DFT results

At the r2SCAN+rVV10 level, the etch step COF2(g) → COF (on 2 Si) + F (on 1 Si) (COF2 breaking its C-F bond) on clean Si(100) surface in the p(2×2) buckled-dimer reconstruction (1.18 nm² cell) (remark: not checked against measurements) shows a pre-reaction adsorption energy, negative for a bound state of -1.61 eV and an E(product) − E(separated reactants) of -3.12 eV.